Calculated properties

- bare Ru(0001) vs. a-SiO₂ (4.1 OH/nm²), initial uptake of (1-ethyl-1,4-cyclohexadiene)(ethylbenzene)ruthenium after the inhibitor butylphosphonic acid (100 Pa; a layer with a one-molecule gap in each cell wherever it stays), precursor pressure of 10 Pa: transition-state theory on r2SCAN+rVV10 (no better than guessing on published processes) (remark: this method missed its lab check on sticking probabilities; first steps on ideal surfaces, not a film's selectivity; one patch of a glass that a learned potential made; the limits are for a further step that takes 1 s or no time; the reference surface relaxed to a lower form; the slab has a lower form; this approach missed its lab check on selectivity; uptake on Ru(0001) may be too low; uptake on SiO2 is rough) lower limit of log10 of the uptake-rate ratio Ru(0001)/SiO₂ at 150 °C -36.1, lower limit of log10 of the uptake-rate ratio Ru(0001)/SiO₂ at 250 °C -28.6, upper limit of log10 of the uptake rate on Ru(0001) over that on SiO₂ at 150 °C -25.2, upper limit of log10 of the uptake rate on Ru(0001) over that on SiO₂ at 250 °C -21.1